Simulation summary

At the RPBE level, an N dangling bond (backed by two Si and one Ga) near the interface of Si3N4 on the polar faces of GaN (1.1 Å into the amorphous Si3N4 from interface 1, the Ga face, (0001), of GaN against Si3N4, total charge 0, reaction: N• + H2 → N-H + H) (remark: one path at one site in one model; the released atom ends up bonded, not free; not checked against measurements) shows a forward barrier of 0.21 eV. At the r2SCAN+rVV10 level, polar orthorhombic (Pca21) HfO2 with Mg on 3.12% of the cation sites and compensating vacancies on 1.56% of the O sites (clamped to the polar phase's (111) plane at -3% biaxial strain, in its own lowest orientation, one quasi-random Hf31MgO63 cell) (remark: not checked against measurements) shows a shortest edge of the pseudocubic cell of 4.971 Å, a middle edge of the pseudocubic cell of 5.007 Å and a longest edge of the pseudocubic cell of 5.156 Å. At the ωB97M-V//r2SCAN+rVV10 level, NH3 adsorbed on α-Al2O3(0001) fluorinated to 5.1 terminal (μ1) F and 5.1 bridging F per nm² (adsorbed without dissociation, 0.73/nm²) (remark: not checked against measurements; a bond of the surface opens) shows an adsorption energy (negative if bound) of -1.66 eV. According to transition-state theory on RPBE, the Mo monomer on Co(0001) with a quarter of the first-layer atoms replaced by Ir (remark: not checked against measurements; functionals disagree on its spin; the added element's arrangement is assumed) has a rate per path of hopping in the easiest direction (25 °C) of 580000 s⁻¹, a rate per path of hopping in the easiest direction (100 °C) of 1.3e+07 s⁻¹, a rate per path of hopping in the easiest direction (250 °C) of 4.6e+08 s⁻¹ and a rate per path of hopping in the easiest direction (400 °C) of 3.3e+09 s⁻¹. According to optB88-vdW//r2SCAN+rVV10, the reaction Ru(C6H6)(chd·H)* + H2 → Ru(chd·H)(H2)* + C6H6 (with the co-reactant's H-H bond parted) on amorphous Si3N4 with 4.3 NH2 and 4.3 NH per nm², carrying the product of N-H* + Ru(C6H6)(chd) → N-Ru(C6H6)(chd·H)* (1.16 nm² supercell) (remark: not checked against measurements; its edge-sharing tetrahedra may be unusually reactive; one patch of a glass that a learned potential made; the precursor's own reaction is doubtful; the slab has a lower form) has a reaction energy (from the separated reactants to the adsorbed products) of -0.47 eV, a reaction energy (from the separated reactants to the separated products) of 0.58 eV and a desorption energy of the gaseous product of 1.04 eV. According to r2SCAN + a Boltzmann size-effect model, Ta3Be2 [P4/mbm] ((101) top surface, current along [010], single crystal with fully diffuse surfaces) (remark: not checked against measurements; its bulk resistivity comes from a calculation that missed its lab check; the phonons aren't converged) has a square-wire resistivity at 295 K (5 nm wide) of 65.4 μΩ cm, a square-wire resistivity at 295 K (10 nm wide) of 51.2 μΩ cm and a square-wire resistivity at 295 K (20 nm wide) of 44.4 μΩ cm. At the rev-vdW-DF2 level, an ordered monolayer of the silanetriol C10H7F17O3Si (O-H* + R-Si(OH)3 → O-Si(OH)2R* + H2O, R = 1H,1H,2H,2H-perfluorodecyl) on (0001) face of α-quartz (SiO2) carrying 9.7 geminal silanol groups per square nanometre (3.25 molecules per square nanometre, with 2 in the computational cell) (remark: this kind of calculation missed its lab check; such changes were mostly too negative; the silanes aren't cross-linked) shows a change in work function on coating (the step in the vacuum level, with no band bending) of 1.37 eV. According to B2GP-PLYP-D3(BJ)//ωB97X-D3(BJ), gaseous Mo(MeCp)⁺ (triplet, cation of: (methylcyclopentadienyl)molybdenum) has an electronic energy of the quintet relative to the triplet of 0.34 eV. According to r2SCAN ΔSCF on r2SCAN+rVV10 geometries, a C atom (bonded to H and 2 C; one of 5 alike) of intact adsorbed aniline on bare monoclinic HfO2(-111) (coverage 0.76 per nm²) (remark: its lab check passed, but had no case like this) has a core-level C 1s binding energy (from the vacuum level of the adsorbate-free surface, calibrated to one measured line) of 289.99 eV. According to PBE0-D3(BJ), the gas-phase reaction ZrCp(OiPr)3 → ZrCp(OH)(OiPr)2 + propene (remark: not checked against measurements) has a reaction enthalpy at 298 K of 81.2 kJ/mol and a reaction entropy at 298 K and 1 bar of 189 J/(mol K). At the harmonic transition-state theory on RPBE//rev-vdW-DF2 level, the reaction Mo((CH3)3CN)2(N(CH3)2)* → Mo((CH3)3CN)(N(CH3)2)* + (CH3)3CN* on Si-terminated Mo3Si(110) shows a log10 of the forward rate constant in s⁻¹ (200 °C) of 1.8, a log10 of the forward rate constant in s⁻¹ (300 °C) of 3.6, a log10 of the forward rate constant in s⁻¹ (400 °C) of 4.9 and a log10 of the backward rate constant in s⁻¹ (300 °C, per site at unit coverages) of -1.1. At the rev-vdW-DF2 level, SiIOC(CH3)(CHC(CH3)(O))* on Si-terminated CoSi2(111) shows a net Bader charge on the adsorbate of -1.19 e, a work function change on adsorption (one adsorbate per 1.12 nm²) of -0.42 eV and a highest harmonic wavenumber of the adsorbate of 3034 cm-1.